DFT results

MACE-MPA-0 (machine-learned potential) gives IrCu4Al3 in P3m1 a single-crystal elastic constant C44 of 42.43 GPa, a Poisson's ratio (Voigt–Reuss–Hill average) of 0.337, a polycrystalline P-wave velocity of 4.870 km s⁻¹, a transverse sound velocity vt of the polycrystalline aggregate of 2.416 km s⁻¹ and a Debye temperature from elastic constants of 337.8 K. PET-OMat-S (machine-learned potential) gives MgGa2GeN4 in #121 a single-crystal elastic constant C44 of 136.0 GPa, a Poisson's ratio (Voigt–Reuss–Hill average) of 0.248, a polycrystalline P-wave velocity of 7.411 km s⁻¹, a transverse sound velocity vt of the polycrystalline aggregate of 4.291 km s⁻¹ and a Debye temperature from elastic constants of 621.0 K. hybrid DFT (HSE06) gives CaYCuZn in #216 a single-crystal elastic constant C44 of 31.27 GPa, a Poisson's ratio (Voigt–Reuss–Hill average) of 0.267, a polycrystalline P-wave velocity of 4.270 km s⁻¹, a transverse sound velocity vt of the polycrystalline aggregate of 2.409 km s⁻¹ and a Debye temperature from elastic constants of 280.9 K. MACE-MPA-0 (machine-learned potential) gives SrCdS2O8 in #164 a single-crystal elastic constant C44 of 20.77 GPa, a Poisson's ratio (Voigt–Reuss–Hill average) of 0.351, a polycrystalline P-wave velocity of 4.740 km s⁻¹, a transverse sound velocity vt of the polycrystalline aggregate of 2.268 km s⁻¹ and a Debye temperature from elastic constants of 307.2 K. PET-OMat-S (machine-learned potential) predicts that CaSnN2 in #122 (remark: doubtful: it relaxed to a cell whose proportions differ from the given one's by over 8%) has a single-crystal elastic constant C44 of 60.62 GPa, a Poisson's ratio (Voigt–Reuss–Hill average) of 0.317, a polycrystalline P-wave velocity of 5.247 km s⁻¹, a transverse sound velocity vt of the polycrystalline aggregate of 2.718 km s⁻¹ and a Debye temperature from elastic constants of 355.1 K. EAM (force field) gives Pd4Ag3Au in R-3m a single-crystal elastic constant C44 of 34.85 GPa, a largest normal-mode wavenumber at the simulation cell's Brillouin-zone center of 207.8 cm-1, an excess enthalpy over a mechanical mixture of R-3m PdAg and R-3m PdAu of -1.931 meV atom⁻¹, a Poisson's ratio (Voigt–Reuss–Hill average) of 0.383, a polycrystalline P-wave velocity of 4.097 km s⁻¹ and a transverse sound velocity vt of the polycrystalline aggregate of 1.787 km s⁻¹. GFN1-xTB (tight binding) predicts that ordered Ga0.8Al0.2P0.2As0.8 in #160 has a single-crystal elastic constant C44 of 27.65 GPa, a Poisson's ratio (Voigt–Reuss–Hill average) of 0.277, an empirical-model Hv of 4.669 GPa, a polycrystalline P-wave velocity of 4.696 km s⁻¹, a transverse sound velocity vt of the polycrystalline aggregate of 2.608 km s⁻¹ and a Debye temperature from elastic constants of 303.0 K. PET-OMAD-S+D3(BJ) (machine-learned potential) gives ordered In0.25Ga0.75Sb in #121 a single-crystal elastic constant C44 of 33.02 GPa, a largest normal-mode wavenumber at the simulation cell's Brillouin-zone center of 226.4 cm-1, a Poisson's ratio (Voigt–Reuss–Hill average) of 0.292, an empirical-model Hv of 3.682 GPa, a polycrystalline P-wave velocity of 3.771 km s⁻¹ and a transverse sound velocity vt of the polycrystalline aggregate of 2.045 km s⁻¹. DFT-PBEsol predicts that K2SrO2 in #164 has a single-crystal elastic constant C44 of 1.37 GPa and a Poisson's ratio (Voigt–Reuss–Hill average) of 0.224. PET-OMat-S (machine-learned potential) predicts that ordered LiMg0.5Zn0.5Sb in #115 has a single-crystal elastic constant C44 of 27.17 GPa, a Poisson's ratio (Voigt–Reuss–Hill average) of 0.241, a polycrystalline P-wave velocity of 4.141 km s⁻¹, a transverse sound velocity vt of the polycrystalline aggregate of 2.418 km s⁻¹ and a Debye temperature from elastic constants of 279.3 K. PET-OMAD-S+D3(BJ) (machine-learned potential) gives ZrSiC2 in #186 a single-crystal elastic constant C44 of 28.99 GPa, a Poisson's ratio (Voigt–Reuss–Hill average) of 0.351, a polycrystalline P-wave velocity of 7.252 km s⁻¹, a transverse sound velocity vt of the polycrystalline aggregate of 3.477 km s⁻¹ and a Debye temperature from elastic constants of 495.5 K. PET-OMAD-S (machine-learned potential) predicts that C11b Zr2Pd has a single-crystal elastic constant C44 of 67.41 GPa, a Poisson's ratio (Voigt–Reuss–Hill average) of 0.352, a polycrystalline P-wave velocity of 4.613 km s⁻¹, a transverse sound velocity vt of the polycrystalline aggregate of 2.203 km s⁻¹ and a Debye temperature from elastic constants of 274.6 K. DFT-PBEsol gives Rh2PtInB in #123 a single-crystal elastic constant C44 of 48.54 GPa, a polarization-averaged intraband plasma energy of 1.584 eV, a bare in-plane plasma frequency ωp,ab of 1.684 eV, a bare c-axis plasma frequency ωp,c of 1.364 eV, a ⟨ρλ⟩ (orientational average) of 71.73 10⁻¹⁶ Ω m² and a basal-plane ρλ of 63.47 10⁻¹⁶ Ω m². SevenNet-0 (machine-learned potential) gives CoSi2Al6 in #189 a single-crystal elastic constant C44 of 5.91 GPa, a Poisson's ratio (Voigt–Reuss–Hill average) of 0.430, a polycrystalline P-wave velocity of 5.435 km s⁻¹, a transverse sound velocity vt of the polycrystalline aggregate of 1.900 km s⁻¹ and a Debye temperature from elastic constants of 258.7 K. PET-OMat-S (machine-learned potential) predicts that CuHg2AlSe4 in #121 has a single-crystal elastic constant C44 of 27.83 GPa, a Poisson's ratio (Voigt–Reuss–Hill average) of 0.330, a polycrystalline P-wave velocity of 3.458 km s⁻¹, a transverse sound velocity vt of the polycrystalline aggregate of 1.741 km s⁻¹ and a Debye temperature from elastic constants of 195.8 K. MACE-MPA-0 (machine-learned potential) gives BaMg2PtAu in #107 a single-crystal elastic constant C44 of 24.50 GPa, a Poisson's ratio (Voigt–Reuss–Hill average) of 0.307, a polycrystalline P-wave velocity of 3.092 km s⁻¹, a transverse sound velocity vt of the polycrystalline aggregate of 1.631 km s⁻¹ and a Debye temperature from elastic constants of 186.7 K.